DFT results

Calculations on Rh7SnBi2Te2 [C2/m] with r2SCAN yield a nearest neighbours (Rh–Te) of 2.59 Å, a nearest neighbours (Rh–Bi) of 2.69 Å, a nearest neighbours (Rh–Rh) of 2.74 Å and a nearest neighbours (Rh–Sn) of 2.74 Å. Calculations on CaCuSi [#109] with r2SCAN yield a nearest neighbours (Cu–Si) of 2.35 Å and a nearest neighbours (Ca–Cu) of 3.07 Å.